| formula | symmetry | functional | formation energy [eV/atom] |
|---|---|---|---|
| CdAlCl4 | P-1 | SCAN+rVV10 | -1.6 |